First-principles data

formula	symmetry	system	functional	remark	result
Sr2InSbN4	C2/m	+1.5% biaxial strain in the (001) plane, other dimensions held	DFT-PBE	-	strain-induced change in total energy 5.259 meV/atom; half-trace of the in-plane stress tensor (compression negative) 3.775 GPa
orthorhombic CsCu2Cl3	#63	(001) biaxial strain, ε = +3%	DFT-r2SCAN	-	strain-induced change in total energy 1.714 meV/atom; half-trace of the in-plane stress tensor (compression negative) 0.427 GPa
rhombohedral Mg2Zn3O5	#160	(0001) biaxial strain, ε = +2.4%	rigid-ion Morse (force field)	-	strain-induced change in total energy 9.812 meV/atom; half-trace of the in-plane stress tensor (compression negative) 5.415 GPa
trigonal GeBi2Sb2Te7	#164	+3% biaxial strain in (0001), no Poisson relaxation	rev-vdW-DF2	doubtful	strain-induced change in total energy 15.25 meV/atom